DFT results

According to PBEsol on HSE06 geometries, a pair made of an aluminum-on-hafnium substitution and copper in an interstitial position in monoclinic HfO<sub>2</sub> (P2<sub>1</sub>/c) (charge +1, spin 1/2, about C1 symmetry, nucleus: Hf with 7 O at 2.04 to 2.22 Å, 3.88 Å from the atom with the most spin) has a net spin on the atom (in its Voronoi cell) of 0.004 electrons.